Calculated properties

gaseous PhNO2, name: nitrobenzene by PBE0-D3(BJ)//ωB97X-D3(BJ) => vertical ionization energy 9.97 eV, adiabatic ionization energy 9.74 eV
Si2N2O [Cmc21], N on O's site next to a vacancy of O, charge +1, atom: Si with 4 N at 1.61 to 1.79 Å, 1.6 Å from the defect by r2SCAN => Bader charge of Si (ground state) 3.08 e, change in the Bader charge of Si (from the perfect crystal) -0.05 e
CH₄(ads) → CH₃(ads) + H(ads) on the Rh(211) surface by RPBE//rev-vdW-DF2 (remark: not checked against measurements) => reaction energy (each species adsorbed separately) -0.08 eV
HfZrO4 [P-1], interstitial W, an ordered alloy by r²SCAN with HSE06 band edges (remark: a lower state may be missing; spin-orbit coupling matters here, and is left out; less sure for a partly filled d or f shell; the host's gap may be too narrow) => transition level above valence band (+3/+2) 3.02 eV, transition level below conduction band (+3/+2) 2.36 eV, transition level above valence band (+2/+1) 3.79 eV, transition level below conduction band (+2/+1) 1.59 eV, transition level above valence band (+1/0) 4.12 eV, transition level below conduction band (+1/0) 1.25 eV